DFT results

B3NP2 (Imm2), +1.2% uniaxial strain along [001] by PBEsol => lowest optical phonon frequency at Γ (imaginary shown as negative) 286.9 1/cm, orientation-averaged phonon thermal conductivity at 300 K 119.3 W m⁻¹ K⁻¹, directionally averaged lattice thermal conductivity at 300 K without isotope scattering 125.6 W m⁻¹ K⁻¹
KTaO3 (potassium metatantalate) (Pm-3m), +3.6% shear strain between [001] and [110] by rev-vdW-DF2 => strain-induced change in total energy 5.216 meV atom⁻¹, shear stress 3.606 GPa
CsNbCl6 (caesium hexachloroniobate(V)) (R-3) by HSE06 => E_form -1.63 eV atom⁻¹
KAcPb2Se4 (I4/mmm) by r2SCAN => V/N 31.2 Å³ per atom
YPt2Cu (P4/mmm), on the lattice of YPt2Pd by MS2 => density of electronic states g(E) within roughly 0.2 eV on either side of the Fermi level 0.197 states/eV per atom, mean carrier speed at the Fermi energy 6.703 10⁵ m/s
HfZr2TiO8 (Pm) by PBEsol+DMFT => maximum long-time d-shell magnetic moment in the paramagnetic phase 0.018 μ_B, highest instantaneous on-site magnetic moment of the d electrons 1.178 μ_B
Hf3Nb5Ru4 (I4/mmm), +2% uniaxial strain along [001], other dimensions held by r2SCAN => lowest optical phonon frequency at Γ (imaginary shown as negative) 75.83 1/cm
AgInP2Se5S (P1) by BEEF-vdW => electron band mass 0.24 mₑ
Sb3GaSe4Te2 (Cm) by LDA (remark: doubtful: it includes the strain energy of another functional's geometry) => E_form -0.19 eV atom⁻¹
TiTeSe2S2 (P-1) by rVV10 => lowest optical phonon frequency at Γ (imaginary shown as negative) -83.68 1/cm
InGa6AlN8 (P-42m) by r2SCAN => V/N 11.7 Å³ per atom
MgPo (F-43m) by HSE06 (remark: without LO-TO splitting) => maximum zone-center phonon frequency (no LO-TO splitting) 218 1/cm
Cs2GeClBr5 (I4mm) by PBEsol => E_form -1.33 eV atom⁻¹
HfZrSnS6 (Cm), +2% biaxial strain in the (001) plane by r2SCAN+D3(BJ) (remark: without LO-TO splitting) => maximum zone-center phonon frequency (no LO-TO splitting) 332 1/cm
Pb4SnSSe4 (R3m) by HSE06 => V/N 28.4 Å³ per atom
AuCu I, -2% uniaxial strain along [100] by EAM (force field) => strain-induced change in total energy 2.644 meV atom⁻¹, stress along the uniaxial loading direction (positive for tension) -3.057 GPa